1. B2 LaMg [Pm-3m], neutral La vacancy, La-rich: r²SCAN formation energy before geometry optimization 2.17 eV
2. alpha-Al2O3, (N_O–Zn_Al) defect complex: HSE06 (remark: N_O–Zn_Al(+4) may not be converged) E_bind for N_O^{•••} + Zn_Al^{•} -> (N_O-Zn_Al)^{••••} (> 0 is attractive) 1.67 eV
3. monoclinic K2MnP2S6 [No. 14], (001) surface plane, terminated by 2 S over P: r²SCAN+rVV10 energy of occupied surface states above the valence band maximum 0.40 eV, direction-averaged surface stress (tensile positive) 0.0 N/m
4. α-quartz SiO2 [P3221], As on Si's site next to a vacancy of Si: r²SCAN (remark: As_Si–v_Si(-3) may not be converged) metastable trap level E_t − E_v (2-/3-) 4.27 eV, metastable trap level E_t − E_v (3-/4-) 6.28 eV